r2SCAN+rVV10 gives P-6m2 NbN(10-10) on P63/mmc Zr2InN(0001) a work per unit area to separate the interface into two free surfaces of 4.41 J/m^2, a smallest cross-interface atomic separation of 2.07 Å and a V_CPD of 1.05 eV.

r2SCAN+rVV10 predicts that Fm-3m Ag(100) on Fm-3m SnTe(100), fit 3 (remark: this method failed a lab check: work of separation) has a work per unit area to separate the interface into two free surfaces of 1.08 J/m^2.